DFT results

HgZnSe2 [P3m1]; DFT (PBEsol); lattice constant a 4.139 Å; lattice constant c 6.871 Å; density 6.905 g/cm³; mean distance to the nearest neighbour 2.499 Å
perovskite TiFeO3, +2% (100) biaxial strain, out-of-plane dimension fixed; DFT (PBEsol) (remark: not the ground state); mean distance to the nearest neighbour 1.985 Å; shortest distance from O to its first shell of neighbours 1.963 Å; longest distance from O to its first shell of neighbours 2.082 Å
Ga2AsSb [Pmm2], -2.4% biaxial strain in the (100) plane; DFT (PBE); longest distance from As to its first shell of neighbours 2.542 Å; strain normal to the (100) plane 1.484 %
GaAlN2 [P-6m2]; PET-OMat-S (machine-learned potential); volume 10.7 Å³/atom